## amorphous Si₃N₄, surface groups: 4.3 NH₂/nm² + 4.3 NH/nm², tetrakis(dimethylamido)hafnium adsorbed on a full inhibitor layer of HCOOH (bound by HCOOH + NH2* → CHO2* + NH3; 4.3 per nm²), at a gas pressure of 10 Pa, in a 1.16 nm² simulation cell
transition-state theory on HSE06-D3(BJ)//r2SCAN+rVV10 results
remark: not checked against measurements; one patch of a glass that a learned potential made; the slab has a lower form; with estimated vibrations
log10 of the equilibrium fractional coverage by the intact molecule, ignoring reactions (250 °C): -8.0

## amorphous SiO2 with 4.1 OH per nm², trichloro(cyclopentadienyl)hafnium adsorbed on a full inhibitor layer of bis(dimethylamino)dimethylsilane (bound by SiMe2(NMe2)2 + H* → SiC4H12N* + C2H7N; 2.1 per nm²), less one molecule per cell,, 1.45 nm² cell, gas at 10 Pa
transition-state theory on rev-vdW-DF2//r2SCAN+rVV10 results
remark: not checked against measurements; one patch of a glass that a learned potential made; the reference layer relaxed to a lower form; the slab has a lower form; with estimated vibrations
log10 of the equilibrium fractional coverage by the intact molecule, ignoring reactions (250 °C): -8.3

## bare W(110), tetrakis(dimethylamido)molybdenum adsorbed on a full inhibitor layer of aniline (bound by aniline → C6H6N* + ½ H2; 2.0 per nm²), 1.48 nm² cell, gas at 10 Pa
transition-state theory on r2SCAN+rVV10 results
remark: not checked against measurements; with estimated vibrations
log10 of the equilibrium fractional coverage by the intact molecule, ignoring reactions (250 °C): -6.4

## a-HfO₂ (6.7 OH/nm²), bis(ethylcyclopentadienyl)ruthenium adsorbed on a full inhibitor layer of butanethiol (bound by BuSH + OH* → C4H9S* + H2O; 3.3 per nm²), at a gas pressure of 10 Pa, in a 1.19 nm² simulation cell
transition-state theory on HSE06-D3(BJ)//r2SCAN+rVV10 results
remark: not checked against measurements; one patch of a glass that a learned potential made; with estimated vibrations
log10 of the equilibrium fractional coverage by the intact molecule, ignoring reactions (250 °C): -7.2

## bare TiN(100), H2O adsorbed on a full inhibitor layer of 3-hexyne (bound by hexyne → C6H9* + ½ H2; 2.8 per nm²), 1.78 nm² cell, gas at 10 Pa
transition-state theory on rev-vdW-DF2//r2SCAN+rVV10 results
remark: r2SCAN+rVV10 missed its lab check on layers' densities and losses
log10 of the equilibrium fractional coverage by the intact molecule, ignoring reactions (250 °C): -3.3